Calculated properties

With RPBE//r2SCAN+rVV10, we obtain for the reaction B(C2H5)2* → BH(C2H5)* + C2H4(g) (β-hydride elimination; the group's β H atom goes to the B atom that bore the alkyl) at the two atoms of one dimer (Si-B(C2H5)2 and Si-H) on otherwise H-covered Si(001)-2×1 (2.36 nm² cell) (remark: not checked against measurements) a reaction energy (to the separated products) of 1.12 eV. Calculations on osmium diffusing interstitially in Ta<sub>2</sub>AlC [P6<sub>3</sub>/mmc] with r2SCAN meta-GGA (remark: not checked against measurements) yield a migration barrier (within the (001) plane) of 0.65 eV, a upper bound on the migration barrier (in all three dimensions) of 7.14 eV and a solution energy at the highest saddle (against bulk Os) of 2.29 eV. With transition-state theory on PBEsol, we obtain for a Sb adatom on Mo(100) (remark: the same calculation in r2SCAN+rVV10 missed its lab check on barriers; probably depends on the cell's size; the prefactor is assumed, and may be tenfold off) a rate per path of exchange with a surface atom (25 °C) of 4.1e-17 s⁻¹, a rate per path of exchange with a surface atom (100 °C) of 2.7e-11 s⁻¹, a rate per path of exchange with a surface atom (250 °C) of 0.00012 s⁻¹ and a rate per path of exchange with a surface atom (400 °C) of 0.56 s⁻¹. With RPBE//rev-vdW-DF2, we obtain for the reaction Al(CH2CHCH2)(N(CH3)2)2* → Al(N(CH3)2)2* + CH2CHCH2* on Al-terminated Ni2Al3(10-11) (remark: this method puts whole depositions too far uphill) a reaction energy (each species adsorbed separately) of -0.63 eV. Calculations on dissolved Be in TaN [P-6m2] (chemical potentials bounded by the elemental phases or spontaneous vacancy formation, competing compounds not considered) with RPBE on r2SCAN geometries (remark: the same calculation in r2SCAN missed its lab check; may not be converged with the cell's size; this route is in doubt) yield an equilibrium activation energy of diffusion by N vacancies, from its most stable site (Ta-rich) of 5.40 eV and an equilibrium activation energy of diffusion by N vacancies, from its most stable site (N-rich) of 11.06 eV. Calculations on a C atom (bonded to H and 2 C; one of 3 alike) of intact adsorbed pyridine on aminated m-HfO<sub>2</sub>(001) surface with bridging NH<sub>2</sub> and bridging OH coverages of 3.8 and 3.8 nm⁻², respectively (coverage = 0.95/nm2) with r2SCAN ΔSCF on r2SCAN+rVV10 geometries (remark: its lab check passed, but had no case like this; the surface is metastable, as it has a lower form; less sure, as electrons probably drifted into a level that the hole pulls down) yield a core-level C 1s binding energy (from the vacuum level of the adsorbate-free surface, calibrated to one measured line) of 290.30 eV. With r2SCAN meta-GGA, we obtain for substitutional Ti on the Al sublattice at the L12 Al<sub>3</sub>Sc Σ11[1-10](113) STGB (solute swapped for an Al atom 2.6 Å from the plane of the boundary, one per 1.11 nm² of boundary area) (remark: not checked against measurements) a segregation energy from a substitutional site in bulk Al3Sc (negative if bound) of -0.15 eV. With PBEsol ΔSCF on r2SCAN+rVV10 geometries, we obtain for an N atom (in C12H31MoN4, which has no bond to the surface; bonded to 2 C and Mo) of reacted Mo(NtBu)2(NMe2)2 (turned into C12H31MoN4 (with H from the slab, with no bond to the surface)) on Ru(0001) fully covered with fcc-site H (coverage = 0.63/nm2) (remark: its lab check passed, but had no case like this; other products may be lower; a charge-transfer final state, so the main line may lie higher) a core-level N 1s binding energy (from the Fermi level, calibrated to one measured line) of 398.92 eV. With r2SCAN+rVV10 on rescaled rev-vdW-DF2 geometries, we obtain for Sn substituting for one Si atom in the top layer of the Ni/Si-terminated NiSi(010) surface (indexed with b < a < c) (remark: the same calculation in rev-vdW-DF2 missed its lab check on pure metals) a substitution energy (Sn taken from solid α-Sn, Si returned to solid Si) of -0.48 eV and a segregation energy (from the like site 5.0 Å deep, negative if this site is favored) of -1.89 eV. Calculations on a single O adatom on monolayer MoSe<sub>2</sub> with r2SCAN+rVV10 (remark: not checked against measurements) yield an adsorption energy from the free atom (negative if bound) of -2.737 eV. Calculations on an O atom (neighbours Ga at 1.87 Å (which has 4 O), In at 2.18 Å (5 O), In at 2.26 Å (3 O), In at 2.34 Å (6 O); 2.45 Å from the defect) at an O vacancy (charge 0; the missing O was bonded to 2 In and 1 Ga; nearest metals In at 1.4 Å, Ga at 1.8 Å, In at 2.9 Å, In at 3.3 Å and Zn at 3.5 Å) in amorphous In-Ga-Zn-O (In:Ga:Zn = 3:1:1) (broadening = 1 eV, energy calibrated to expt. ZnO peak) with LAK with a full core hole on r2SCAN geometries (remark: not checked against measurements; a learned potential made the glass; includes a lasting rearrangement of the glass) yield a peak cross-section of the O K-edge absorption (1st of 5 peaks) of 1.03 Mb, a peak cross-section of the O K-edge absorption (2nd of 5 peaks) of 0.61 Mb, a peak cross-section of the O K-edge absorption (3rd of 5 peaks) of 0.75 Mb, a peak cross-section of the O K-edge absorption (4th of 5 peaks) of 0.46 Mb and a peak cross-section of the O K-edge absorption (5th of 5 peaks) of 0.42 Mb. With optB88-vdW//rev-vdW-DF2, we obtain for H<sub>2</sub> on the Al/Co-terminated (110) surface of CoAl at an initial CH<sub>3</sub> coverage of 7.7 nm⁻² (lateral cell area: 0.91 nm²) (remark: the same calculation in rev-vdW-DF2 missed its lab check on clean surfaces; it may split as it lands; an adsorbed state may be short-lived) a change in adsorption energy from the clean surface (positive if weaker) of -0.03 eV.